Simulation summary

When In2Al4Sb3As3 in P3m1 is calculated with MACE-MPA-0 (machine-learned potential), the shear modulus (Hill average) is 21.44 GPa, the Young's modulus (Hill average) is 56.28 GPa, the elastic constant C11 is 75.56 GPa, the elastic constant C12 is 37.11 GPa, the elastic constant C13 is 31.73 GPa and the elastic constant C33 is 99.38 GPa.
When orthorhombic KInO2 in Pna21, no. 33 is calculated with MACE-MPA-0+D3(BJ) (machine-learned potential), the shear modulus (Hill average) is 19.79 GPa, the Young's modulus (Hill average) is 50.72 GPa, the Poisson's ratio (Hill average) is 0.281, the longitudinal speed of sound in a polycrystal is 3.887 km/s, the transverse speed of sound in a polycrystal is 2.144 km/s and the elastic Debye temperature is 271.8 K.